SiOCH, modeled as methylated amorphous SiO₂ with 2.8 Si-CH₃ and 1.4 OH per nm², reaction O-[C3H9Si]* + Ru(EtCp)(dmpd) → O-Ru(EtCp)* + [C3H9Si]dmpd (Ru(EtCp)(dmpd) = (2,4-dimethylpentadienyl)(ethylcyclopentadienyl)ruthenium) at a full inhibitor layer of (dimethylamino)trimethylsilane (bound by SiMe3(NMe2) + H* → SiC3H9* + C2H7N; 0.7 per nm²), lateral cell area: 1.45 nm²
functional: ωB97M-V//r2SCAN+rVV10
remark: not checked against measurements; one patch of a glass that a learned potential made; the slab may have a lower form
ΔE‡ relative to the separated reactants: 2.50 eV
activation barrier from the adsorbed state: 3.29 eV
reaction energy to the adsorbed products, relative to the separated reactants: 1.11 eV
reaction energy including product desorption, relative to the separated reactants: 2.84 eV